First-principles data

r2SCAN+rVV10 gives the (100) surface of Zn2TiO4 [P4322] a surface energy per unit area of 1.5 J m-2.
r²SCAN gives a NdAlGe(112) slab [I41md, #109] a surface energy per unit area of 1.0 J m-2.
r²SCAN gives the (100) surface of Rb2AgIn7 [P-4m2] (remark: perhaps lowered by a distortion) a surface energy per unit area of 0.5 J m-2.
r2SCAN+rVV10 predicts that the (20-23) surface of hcp Hf [P63/mmc] has a surface energy per unit area of 2.3 J m-2.
r²SCAN gives the (101) surface of CoIr [I41/amd] a surface energy per unit area of 2.5 J m-2.
r²SCAN predicts that a Sc3InO(111) slab [Pm-3m, #221] has a surface energy per unit area of 1.3 J m-2.
r²SCAN predicts that the (010) surface of Zr2Zn3Ga3 [Pmmm] has a surface energy per unit area of 1.7 J m-2.
r²SCAN predicts that a Ca2Cu2Ga(001) slab [Immm, #71] has a surface energy per unit area of 0.8 J m-2.